Calculated properties

Q: What does HSE give for the (100) surface of GaI2 (space group C2) (20.6 Å film)?
A: The calculated minimum direct band gap is 3.409 eV.

Q: What does SOGGA give for the (100) face of TiSiSb (space group #129) (9.0 Å slab) (remark: doubtful: the k-mesh, or the interpolation on it, may be too coarse)?
A: The DOS within ~0.2 eV of EF is 0.733 states/eV per atom.

Q: What does GGA-PBEsol give for TiGe2O6 (space group #21)?
A: The heat of formation is -2.12 eV per atom.

Q: What does HSE give for BaAuIn2Ge (space group I4mm) (remark: doubtful: it includes the strain energy of another functional's geometry)?
A: The heat of formation is -0.55 eV per atom.

Task: estimate the HSE result for a vanadium-on-Cr substitution in WCrN2 (space group #8) (on 1 of 8 sublattice sites).
Answer: total magnetic moment per cell 1.533 μ_B and maximum spin magnetic moment on a single atom 3.290 μ_B

Task: estimate the GGA-PBEsol result for the (001) face of Cr2CoTe4 (space group #12) (11.6 Å slab).
Answer: DOS within ~0.2 eV of EF 0.660 states/eV per atom, spin polarization near EF 37.53 % and maximum spin magnetic moment on a single atom 3.232 μ_B

Task: estimate the r²SCAN result for a neutral Ga vacancy (next to 8 Ga, 2 Hf and 2 Sc) in ScHfGa6 (space group P4/mmm) (32-atom cell) (remark: doubtful).
Answer: DOS within ~0.4 eV of EF 0.303 states/eV per atom

Q: What does SevenNet-l3i5 (machine-learned potential) give for the (100) face of ordered In0.75Al0.25Sb (space group #12) (7.0 Å slab)?
A: The surface energy γ is 0.39 J/m^2.

Task: estimate the GGA-PBEsol result for the (100) face of PdSrSb (space group #109) (4.5 Å slab).
Answer: surface energy γ 0.85 J/m^2

Q: What does GGA-PBEsol give for a Bi-on-Se substitution (4-fold site) in SnSr2Se4 (space group #40) (on 1 of 16 sublattice sites)?
A: The ΔE_sub is 2.56 eV.

Q: What does HISS give for AlV3 (space group #223)?
A: The net magnetization is 0.59 μ_B/atom.

Q: What does GGA-PBEsol give for a Ru-on-Co substitution (next to 8 Co and 4 Cu) in Cu2NiCo5 (space group #25) (on 1 of 20 sublattice sites)?
A: The lattice parameter along the a axis is 2.486 angstrom, the lattice constant b is 8.097 angstrom, the lattice constant c is 4.271 angstrom, the mean dopant–neighbour distance over the 12 closest atoms is 2.499 angstrom and the per-atom volume change ΔV/V0 is 1.204 %.